## Tl2MnSiSe4 (I-42m)
DFT-HSE06 results
calculated minimum direct band gap: 1.09 eV
calculated energy gap including spin-orbit interaction: 0.85 eV

## strontium pyroborate (Sr2B2O5) (P-1)
DFT-r2SCAN results
modulus of rigidity: 28.6 GPa
Young's modulus of elasticity: 75.8 GPa
transverse contraction ratio: 0.32
D_calc: 3.64 g/cc
K: 64.2 GPa
elastic anisotropy (universal index): 2.7